First-principles data

InGaZnO4 in a low-density amorphous state at 4.75 g/cm³, In atom (bonded to 6 O; to 5 O without the defect; 2.57 Å from the defect) at interstitial H (charge +1; as a hydroxyl; nearest metals In at 2.6 Å, In at 2.6 Å, Ga at 2.8 Å, Zn at 3.4 Å and In at 3.5 Å) by HSE06 on r²SCAN geometries (remark: such values missed their lab check, which had only other elements; a learned potential made the glass) → ¹¹⁵In C_Q 155 MHz